DFT results

Crystal; Space group; Case; Functional; Remark; Result
Ta2Si; No. 140; freestanding NW (wire axis ∥ [001], D = 0.64 nm), wire stoichiometry Ta6Si4, 10 atoms in the 1D unit cell; RPBE on rescaled r²SCAN geometries; functionals differ widely on its moments; density of states at the Fermi level (broadened, with the Fermi level inside its gap) 0.0558 states/(eV atom)
clean InP(110); -; "O atom (bonded to Ru, and to P of the surface; one of 2 alike) of intact adsorbed RuO4, at a coverage of 0.68/nm²"; PBEsol ΔSCF on r²SCAN+rVV10 geometries; "not checked against measurements; partly dissociated, with a bond stretched by over 18%; at best metastable, as a reacted form is lower"; core-level O 1s binding-energy shift (relative to O bonded to Ru in gaseous RuO4) -4.24 eV
4H-SiC; No. 186; technetium-on-silicon substitution, 4H polytype, charge 0, spin 1/2, on the quasi-cubic site of Si, about C1 symmetry, nucleus: C with 3 Si at 1.87 to 1.89 Å and 1 Tc at 1.97 Å, 1.97 Å from the atom with the most spin, mean of 2 alike; HSE06; -; "principal ¹³C hyperfine value (smallest in size) -9.49 MHz; principal ¹³C hyperfine value (middle in size) -15.3 MHz; principal ¹³C hyperfine value (largest in size) -16.2 MHz; core-polarization part of the isotropic ¹³C hyperfine coupling 0.69 MHz"
(001)-oriented polar orthorhombic ZrO2 (space group Pca2_1) between short-circuited (110)-oriented tungsten electrodes; -; 8-cation-layer film, bcc W coherently strained to the film, atomically sharp interfaces, monodomain, polarization referenced to cubic fluorite, top interface: −1/2 O and +1/2 N per outermost cation, polarization toward the top interface; RPBE on r²SCAN+rVV10 geometries; not checked against measurements; out-of-plane electric field in the film (negative if it opposes the polarization) -0.9 MV/cm
rutile SnO2(110) hydroxylated to 4.7 terminal OH and 4.7 bridging OH per nm²; -; "Cl atom (in Cl3Ti; bonded to Ti; accepting 2 H bonds from O) of the adsorbed product of the step O-H* + TiCl4 → O-TiCl3* + HCl, at a coverage of 0.78/nm²"; r²SCAN on r²SCAN+rVV10 geometries; the product may have lower forms; "Bader charge of Cl (ground state) -0.63 e; Bader charge of Cl (with the core hole, counting its charge) 0.06 e; adsorbate's gain of Bader electrons with the core hole (which overstates the charge transfer) 0.19"
subsurface interstitial B under the Al-terminated γ-TiAl(110) surface; -; indices of the four-atom cell, 1.5 B atoms/nm², most stable site up to 2.15 Å deep; rev-vdW-DF2; -; "height of B above the clean surface's top atoms -2.61 Å; distance from B to the nearest Al 2.09 Å; distance from B to the nearest Ti 2.13 Å; Bader charge of B -2.44 e"
sinoite (Si2N2O); -; pair made of nitrogen on the oxygen site and an aluminum-on-silicon substitution, charge 0, spin 1, about C1 symmetry, nucleus: N with 2 Si at 1.69 Å and 1 Al at 1.79 Å, 2.89 Å from the atom with the most spin, mean of 2 alike; HSE06; the sign means little, as η is near 1; "quadrupole coupling eQVzz/h of ¹⁴N -1.31 MHz; field-gradient asymmetry η 0.97"
amorphous In-Zn mixed oxide with a molar In-to-Zn ratio of 1:5; -; "Zn atom (bonded to 4 O; 3.66 Å from the defect) at an O vacancy holding two H (charge 0; as two H on metals; the missing O was bonded to 4 Zn; nearest metals Zn at 1.9 Å, Zn at 1.9 Å, Zn at 2.3 Å, Zn at 2.4 Å and Zn at 3.1 Å)"; HSE06 on r²SCAN geometries; "such values missed their lab check; a learned potential made the glass"; quadrupole coupling C_Q of ⁶⁷Zn 16.1 MHz
c-BAs; -; scandium-on-boron substitution, using elemental reference phases for the atomic chemical potentials; r²SCAN with HSE06 band edges; "not converged with the cell's size; not checked against measurements"; "formation energy with Fermi level in mid gap 2.57 eV; most stable charge with Fermi level in mid gap 0.00 e"
V_O + 2 H near the m-HfO2(001)/a-SiO2 interface; -; 5.9 Å from interface 1 in m-HfO2; r²SCAN; "one site in one model; shallow levels aren't counted; the passivant doesn't stay bonded at the defect; its depth differs with its charge"; "stable charge with the Fermi level at the VBM of monoclinic HfO2 4 e; stable charge with the Fermi level at the CBM of monoclinic HfO2 -2 e"
amorphous oxide with a metal composition of In:Ga:Zn = 3:2:1; -; "In atom (with a share of the trapped electrons; neighbours O at 2.15, 2.25 and 2.32 Å; nearest metal Ga at 2.67 Å; 3.34 Å from the defect) at interstitial H (charge -1; as a hydroxyl; nearest metals Ga at 2.4 Å, Ga at 2.5 Å, In at 2.6 Å, In at 2.9 Å and Ga at 3.3 Å)"; r²SCAN; "not checked against measurements; a learned potential made the glass; metals trap two of the electrons, and in HSE06 such forms are almost never as stable as charge +1; without the cell's charged background, about 0.2 eV higher per unit of positive charge; with the core hole its sign may differ"; "initial-state In 1s binding-energy shift (relative to its element's mean in the defect-free film) 0.23 eV; initial-state In 1s binding-energy shift (relative to the same atom without the defect) -0.17 eV"
amorphous In-Ga mixed oxide with a molar In-to-Ga ratio of 1:5; -; "O atom (bonded to 1 In and 3 Ga; to 1 In and 2 Ga without the defect; 2.64 Å from the defect) at an O vacancy with two H 4.0 and 5.8 Å away (charge +2; as one H on metal and a hydroxyl; the missing O was bonded to 3 Ga; the metals nearest to the vacant site are Ga at 2.1 Å, Ga at 2.2 Å, Ga at 2.6 Å, Ga at 2.8 Å and Ga at 3.0 Å)"; HSE06 on r²SCAN geometries; "such values missed their lab check; a learned potential made the glass; includes a lasting rearrangement of the glass"; quadrupole coupling C_Q of ¹⁷O 2.41 MHz
Hf0.25Zr0.75O2:Ba (3.12 cat%) in the monoclinic P21/c phase with compensating V_O on 1.56% of sites; -; unstressed, disorder represented by a single Zr24Hf7BaO63 quasirandom cell; r²SCAN; -; "mean static permittivity (at fixed strain) 20.0; lowest principal static permittivity (at fixed strain) 16.5; middle principal static permittivity (at fixed strain) 21.3; highest principal static permittivity (at fixed strain) 22.1"
Ge(111):H (1 H per top Ge); -; etch step (*Ge)GeHF2 → *GeF + GeHF(g) (GeHF leaving), 1.25 nm² supercell; r²SCAN+rVV10; its k-points omit Γ, so the gap may be too wide; "highest occupied level of the slab (before the step, relative to vacuum) -5.08 eV; lowest unoccupied level of the slab (before the step, relative to vacuum) -3.59 eV; highest occupied level of the slab (after the step, with any gaseous product gone, relative to vacuum) -4.99 eV; lowest unoccupied level of the slab (after the step, with any gaseous product gone, relative to vacuum) -3.51 eV"
bare (001) surface of monoclinic HfO2; -; "surface Hf atom (bonded to 5 O, and to Cl of the adsorbate; 0.6 Å below the adsorbate-free surface's top heavy atom) beside intact adsorbed HfCl4, at a coverage of 0.95/nm²"; PBEsol ΔSCF on r²SCAN+rVV10 geometries; "its lab check passed, but had no case like this; the surface is metastable, as it has a lower form; partly dissociated, with a bond stretched by over 18%; its calibration, in a metal, may not carry over; a bond of the surface opens; less sure for a transition metal in a compound"; core-level Hf 4f7/2 binding energy (from the vacuum level of the adsorbate-free surface, calibrated to one measured line) 21.96 eV
GaP; -; pair made of a phosphorus monovacancy and a tellurium-on-phosphorus substitution, lowest-energy structure taken separately for each charge; HSE06; not checked against measurements; "transition level above the valence band top at a hydrostatic volume change of -1.5% (+2/0) 0.758 eV; transition level above the valence band top at a hydrostatic volume change of +1.5% (+2/0) 0.897 eV; transition level above the valence band top at -2% biaxial strain in the (001) plane in the most favourable orientation (+2/0) 0.500 eV; transition level above the valence band top at +2% biaxial strain in the (001) plane in the most favourable orientation (+2/0) 0.742 eV; transition level above the valence band top at -1% strain under uniaxial stress along [110] in the most favourable orientation (+2/0) 0.727 eV; transition level above the valence band top at +1% strain under uniaxial stress along [110] in the most favourable orientation (+2/0) 0.803 eV"